Simulation summary

r²SCAN gives a neutral S-on-Se antisite (site 2 of 5) in a sheet of NbMo2SSe5 (27-atom cell) an E_vac − E_F of 5.61 eV.
r2SCAN+SOC gives the Lu₂Pt(0 0 1) surface (Pnma, orthorhombic) (12.7 Å film) an E_vac − E_F of 3.00 eV.
vdW-DF2 gives a (001) film of Mg₂Zr₂Zn (about 10 Å thick (on the ordered crystal's own axes), with Hg for the outermost Mg) an E_vac − E_F of 4.33 eV.
HSE06 gives the Sr₄Mg₃Al(1 1 0) surface (P4/mmm, tetragonal) (14.3 Å film) an E_vac − E_F of 2.78 eV.
HSE06 gives Mo-site vanadium in a sheet of WMoS₄ (1 in 6) an E_vac − E_F of 6.05 eV.
r2SCAN+SOC predicts that the (110) surface of Y5PdAl4 (P4/mmm) (7.5 Å film) has an E_vac − E_F of 3.65 eV.
PBEsol gives neutral V_La in a sheet of LaTe₂S (32-atom cell) (remark: doubtful) an E_vac − E_F of 5.15 eV.
r²SCAN gives the Mn₂Rh₃Sb(101̄0) surface (P3̄m1, trigonal) (11.3 Å film) an E_vac − E_F of 4.18 eV.
mBEEF gives a (001) film of ZrTaSi (about 7 Å thick (on the ordered crystal's own axes)) an E_vac − E_F of 3.13 eV.
HISS predicts that the PtNi₆Zn₂(1 0 0) surface (C2/m, monoclinic) (3.8 Å film) has an E_vac − E_F of 3.95 eV.
r²SCAN predicts that a (001) film of ScHfNi (about 8 Å thick (on the ordered crystal's own axes), with Ti for the outermost Sc) (remark: doubtful) has an E_vac − E_F of 3.62 eV.
r²SCAN gives the TiTa₆Nb₂(112̄0) surface (P3̄m1, trigonal) (4.6 Å film) an E_vac − E_F of 4.58 eV.